| Formula | Symmetry | System | Method | Result |
|---|---|---|---|---|
| Ag2In | P63/mmc | - | DFT (r2SCAN) | V/N 19.1 Å3/atom |
| Sb2Se2Te | - | 2D sheet | PET-OMat-S (machine-learned potential) | average two-dimensional elastic modulus E2D 45.75 N/m |
| TiTa2N3 | I4/mmm | - | PET-MAD-S 1.6 (machine-learned potential) | shear modulus (VRH average) 113.2 GPa; VRH-averaged elastic modulus E 297.4 GPa; elastic constant C11 413.5 GPa; elastic constant C12 284.7 GPa; elastic constant C13 116.1 GPa; elastic constant C33 534.6 GPa |
| NaV3S2O14 | R32 | - | PBE+U | unit-cell edge length a 7.022 Å; c-axis length 18.81 Å |